{"formula": "CaAgIn₄", "sg": "Cmcm", "case": "H interstitial defect (Hᵢ)", "xc": "revTPSS", "remark": "in a cell of 24 atoms", "binding energy of a single interstitial H atom [eV]": -0.66, "volume occupied by a single inserted H atom [Å^3]": 5.2}
{"formula": "Nb₂MoCr", "sg": "Immm", "case": "H interstitial defect (Hᵢ)", "xc": "r²SCAN", "binding energy of a single interstitial H atom [eV]": 0.37, "volume occupied by a single inserted H atom [Å^3]": 1.1, "net cell magnetic moment change ΔM for one added H atom [μ_B]": 0.06}
{"formula": "Zr4N3", "sg": "C2/m", "case": "interstitial H", "xc": "r²SCAN", "binding energy of a single interstitial H atom [eV]": 0.56, "volume occupied by a single inserted H atom [Å^3]": -0.3, "net cell magnetic moment change ΔM for one added H atom [μ_B]": 0.00}
{"formula": "Ta₅Rh", "sg": "C2/m", "case": "H interstitial defect (Hᵢ)", "xc": "r²SCAN", "binding energy of a single interstitial H atom [eV]": 0.07, "volume occupied by a single inserted H atom [Å^3]": 2.9, "net cell magnetic moment change ΔM for one added H atom [μ_B]": 0.00}
{"formula": "BaMg₆Ge₂", "sg": "P4/mmm", "case": "H interstitial defect (Hᵢ)", "xc": "r²SCAN", "binding energy of a single interstitial H atom [eV]": -0.03, "volume occupied by a single inserted H atom [Å^3]": -0.2, "net cell magnetic moment change ΔM for one added H atom [μ_B]": 0.00}
{"formula": "L12 LaPd₃", "sg": "Pm3̄m", "case": "H interstitial defect (Hᵢ)", "xc": "r²SCAN", "binding energy of a single interstitial H atom [eV]": 0.19, "volume occupied by a single inserted H atom [Å^3]": 3.8, "net cell magnetic moment change ΔM for one added H atom [μ_B]": 0.00}
{"formula": "Y₃InTe₂", "sg": "Immm", "case": "H interstitial defect (Hᵢ)", "xc": "r2SCAN+rVV10", "binding energy of a single interstitial H atom [eV]": 0.10, "volume occupied by a single inserted H atom [Å^3]": 2.3, "net cell magnetic moment change ΔM for one added H atom [μ_B]": 0.00}
{"formula": "DyNi₄Al", "sg": "Cmmm", "case": "H interstitial defect (Hᵢ)", "xc": "r²SCAN", "remark": "4f moments left out", "binding energy of a single interstitial H atom [eV]": 0.22, "volume occupied by a single inserted H atom [Å^3]": 2.8, "net cell magnetic moment change ΔM for one added H atom [μ_B]": 0.00}
{"formula": "LaMg₁₂", "sg": "I4/mmm", "case": "H interstitial defect (Hᵢ)", "xc": "r²SCAN", "binding energy of a single interstitial H atom [eV]": 0.08, "volume occupied by a single inserted H atom [Å^3]": 1.4, "net cell magnetic moment change ΔM for one added H atom [μ_B]": 0.00}
{"formula": "Sc₃Ge₄", "sg": "Cmcm", "case": "H interstitial defect (Hᵢ)", "xc": "r²SCAN", "binding energy of a single interstitial H atom [eV]": -0.15, "volume occupied by a single inserted H atom [Å^3]": 0.6, "net cell magnetic moment change ΔM for one added H atom [μ_B]": 0.00}
{"formula": "Nb₂Te₃", "sg": "C2/m", "case": "H interstitial defect (Hᵢ)", "xc": "r2SCAN+rVV10", "binding energy of a single interstitial H atom [eV]": -0.03, "volume occupied by a single inserted H atom [Å^3]": 3.3, "net cell magnetic moment change ΔM for one added H atom [μ_B]": 0.00}
{"formula": "Sr₂Pt₇Ga₁₂", "sg": "P6̄", "case": "H interstitial defect (Hᵢ)", "xc": "BEEF-vdW", "binding energy of a single interstitial H atom [eV]": -0.44, "volume occupied by a single inserted H atom [Å^3]": 4.2, "net cell magnetic moment change ΔM for one added H atom [μ_B]": 0.00}
{"formula": "zircon GdVO₄", "case": "H interstitial defect (Hᵢ)", "xc": "r2SCAN+U", "binding energy of a single interstitial H atom [eV]": -0.52, "volume occupied by a single inserted H atom [Å^3]": 3.5, "net cell magnetic moment change ΔM for one added H atom [μ_B]": 1}
{"formula": "ordered Zr₀.₇₅Ti₀.₂₅N", "sg": "R3̄m", "case": "H interstitial defect (Hᵢ)", "xc": "PBEsol", "binding energy of a single interstitial H atom [eV]": -1.42, "volume occupied by a single inserted H atom [Å^3]": 2.8, "net cell magnetic moment change ΔM for one added H atom [μ_B]": 0.00}
{"formula": "tetragonal PtO", "case": "H interstitial defect (Hᵢ)", "xc": "r²SCAN", "binding energy of a single interstitial H atom [eV]": -0.28, "volume occupied by a single inserted H atom [Å^3]": 4.9, "net cell magnetic moment change ΔM for one added H atom [μ_B]": 0.00}
{"formula": "CoB", "sg": "Pnma", "case": "interstitial H", "xc": "r²SCAN", "binding energy of a single interstitial H atom [eV]": -1.25, "volume occupied by a single inserted H atom [Å^3]": 2.5, "net cell magnetic moment change ΔM for one added H atom [μ_B]": 0.00}
{"formula": "Zr₃GaC", "sg": "Cmcm", "case": "H interstitial defect (Hᵢ)", "xc": "r²SCAN", "binding energy of a single interstitial H atom [eV]": 1.04, "volume occupied by a single inserted H atom [Å^3]": 0.6, "net cell magnetic moment change ΔM for one added H atom [μ_B]": 0.00}
{"formula": "PrMg5", "sg": "P6/mmm", "case": "interstitial H", "xc": "revTPSS", "remark": "in a cell of 12 atoms", "binding energy of a single interstitial H atom [eV]": 0.34, "volume occupied by a single inserted H atom [Å^3]": -1.3}
{"formula": "gadolinium aluminum garnet (Gd₃Al₅O₁₂)", "case": "H interstitial defect (Hᵢ)", "xc": "r²SCAN", "binding energy of a single interstitial H atom [eV]": -2.76, "volume occupied by a single inserted H atom [Å^3]": 3.8, "net cell magnetic moment change ΔM for one added H atom [μ_B]": 1}
{"formula": "SrMgPt", "sg": "Pnma", "case": "H interstitial defect (Hᵢ)", "xc": "r²SCAN", "binding energy of a single interstitial H atom [eV]": 0.10, "volume occupied by a single inserted H atom [Å^3]": 8.0, "net cell magnetic moment change ΔM for one added H atom [μ_B]": 0.00}
{"formula": "AgIn₃P₂Te₂", "sg": "P4̄m2", "case": "H interstitial defect (Hᵢ)", "xc": "r2SCAN+rVV10", "remark": "may include the filling of a band", "binding energy of a single interstitial H atom [eV]": -1.33}
{"formula": "SrMg4Pd", "sg": "Pmma", "case": "interstitial H", "xc": "revTPSS", "remark": "in a cell of 24 atoms", "binding energy of a single interstitial H atom [eV]": 0.48, "volume occupied by a single inserted H atom [Å^3]": 0.2}
{"formula": "Mg₃HfCu₈", "sg": "R3m", "case": "H interstitial defect (Hᵢ)", "xc": "r²SCAN", "binding energy of a single interstitial H atom [eV]": -0.08, "volume occupied by a single inserted H atom [Å^3]": 4.0, "net cell magnetic moment change ΔM for one added H atom [μ_B]": 0.00}
{"formula": "Sc₃SeS₂", "sg": "Immm", "case": "H interstitial defect (Hᵢ)", "xc": "r²SCAN", "binding energy of a single interstitial H atom [eV]": -0.45, "volume occupied by a single inserted H atom [Å^3]": 7.8, "net cell magnetic moment change ΔM for one added H atom [μ_B]": 0.00}
{"formula": "Hf₃Zr₂N₄", "sg": "C2/m", "case": "H interstitial defect (Hᵢ)", "xc": "r²SCAN", "binding energy of a single interstitial H atom [eV]": 0.58, "volume occupied by a single inserted H atom [Å^3]": -0.3, "net cell magnetic moment change ΔM for one added H atom [μ_B]": 0.00}
{"formula": "YCo(CN)₆", "sg": "P6₃/mmc", "case": "H interstitial defect (Hᵢ)", "xc": "r²SCAN", "binding energy of a single interstitial H atom [eV]": -0.92, "volume occupied by a single inserted H atom [Å^3]": 3.4, "net cell magnetic moment change ΔM for one added H atom [μ_B]": 1}
{"formula": "Cu₃Si", "sg": "P6₃/mmc", "case": "H interstitial defect (Hᵢ)", "xc": "r²SCAN", "binding energy of a single interstitial H atom [eV]": -0.79, "volume occupied by a single inserted H atom [Å^3]": 3.1, "net cell magnetic moment change ΔM for one added H atom [μ_B]": 0.00}
{"formula": "SrAuIn", "sg": "Pnma", "case": "H interstitial defect (Hᵢ)", "xc": "r²SCAN", "binding energy of a single interstitial H atom [eV]": -0.02, "volume occupied by a single inserted H atom [Å^3]": 2.9, "net cell magnetic moment change ΔM for one added H atom [μ_B]": 0.00}
{"formula": "Ta₂V₃C₄", "sg": "C2/m", "case": "H interstitial defect (Hᵢ)", "xc": "r²SCAN", "remark": "in a cell of 18 atoms", "binding energy of a single interstitial H atom [eV]": 0.03, "volume occupied by a single inserted H atom [Å^3]": 0.9}
{"formula": "Tm₃Mg₃ZnGa₂", "sg": "P6̄2m", "case": "H interstitial defect (Hᵢ)", "xc": "r²SCAN", "remark": "4f moments left out", "binding energy of a single interstitial H atom [eV]": 0.23, "volume occupied by a single inserted H atom [Å^3]": 0.8, "net cell magnetic moment change ΔM for one added H atom [μ_B]": 0.00}
{"formula": "wurtzite MgTe", "case": "H interstitial defect (Hᵢ)", "xc": "r2SCAN+rVV10", "binding energy of a single interstitial H atom [eV]": -1.91, "volume occupied by a single inserted H atom [Å^3]": 1.0, "net cell magnetic moment change ΔM for one added H atom [μ_B]": 1}
{"formula": "Rh₂Si", "sg": "Pnma", "case": "H interstitial defect (Hᵢ)", "xc": "r²SCAN", "binding energy of a single interstitial H atom [eV]": -0.71, "volume occupied by a single inserted H atom [Å^3]": 3.5, "net cell magnetic moment change ΔM for one added H atom [μ_B]": 0.00}